Simulation summary

- Al5PAs3Sb in Imm2, (010) surface, 8.2 Å film: DFT (PBE) surface energy γ 0.66 J/m2
- alpha-quartz silica(0001) surface, 5.5 Å thick film: DFT (LDA) (remark: doubtful: it includes the strain energy of another functional's geometry) surface energy γ 2.49 J/m2; vs observed: SiO2 (quartz, P3121): mean surface energy = 0.78 J/m² (powder)
- TaNbAs4 in Cm, (010) surface, 10.1 Å film: MACE-MPA-0 (machine-learned potential) surface energy γ 1.55 J/m2
- orthorhombic MgGeN2 in Pna21, (100) surface, 11.0 Å film: DFT (PBE) (remark: doubtful: it includes the strain energy of another functional's geometry) surface energy γ 1.63 J/m2